crystal, case, functional, remark, energy of the transition state relative to the gas-phase reactant [eV]
"dissociation of adsorbed WOF4 into adsorbed WOF3 and F on I-covered, Si-terminated tetragonal WSi2(112) (5.6 I nm⁻²)", supercell area of 1.24 nm², r2SCAN+rVV10//rev-vdW-DF2, "the same calculation in rev-vdW-DF2 missed its lab check on clean surfaces' barriers; the layer has a lower arrangement that the search missed; the surface itself rearranges; the layer rearranges into a higher form than its reference, and a lower one may exist; may include a further rebuilding of the surface", 0.50